DFT results

| crystal | symmetry | functional | density of states within about 0.4 eV of the Fermi level [states/eV per atom] |
|---|---|---|---|
| Mo$_7$N$_8$Ti | P-6m2, #187 | BLYP | 0.425 |